Calculated properties

formula; symmetry; system; method; result; measured
face-centered cubic platinum; -; (001) face, slab thickness = 6.0 Å; PBE; "mean nearest-neighbour distance 2.763 angstrom; extent of the slab's atomic coordinates along the surface normal 3.849 angstrom; shortest interatomic distance d_min 2.763 angstrom"; -
TiTa2NbAl12; Pmmm; neutral aluminum vacancy defect (site 5 of 6), pure-element reservoirs, 32-atom supercell; PBEsol; formation energy 2.35 eV; -
TaWSi4; C2/m; (100) face, slab thickness = 4.0 Å; PBE; work function φ 4.44 eV; -
fcc copper; -; -; EAM (force field); "longitudinal wave speed c_L in a polycrystal 4.735 km/s; polycrystalline transverse sound velocity 2.273 km/s; θ_D from the mean sound velocity 334.1 K"; longitudinal speed of sound 4700 m/s, or 4.7 km/s (mean value), transverse speed of sound 2.26 km/s (polycrystal, 293 K), Debye temperature 342 K (fcc, 0 K, calorimetric)